{"formula": "amorphous InGaO_x (In/Ga = 1/2)", "case": "O atom (bonded to 2 In and 1 Ga at 1.83 to 2.10 Å), quenched sample no. 8, free of defects", "xc": "r²SCAN", "remark": "such values missed their lab check; a learned potential made the glass", "quadrupole coupling C_Q of ¹⁷O [MHz]": 5.90, "field-gradient asymmetry η": 0.38}